Within r²SCAN, Ba2HfO4 (I4/mmm, No. 139) (no spin) is found to have a density of 7.34 g/cm³ and a cohesive energy of 6.54 eV/atom. Within r2SCAN+rVV10, the BiSb3Te3S3(20-1) surface (Cm, No. 8) is found to have a surface energy of 0.30 J/m². Within HSE, MgV2O6 (P-1, No. 2) is found to have a theoretical band gap of 3.86 eV. Within r²SCAN, MgRh3 (Imm2, No. 44) is found to have a shear modulus of 93 GPa and a Young's modulus of 242 GPa.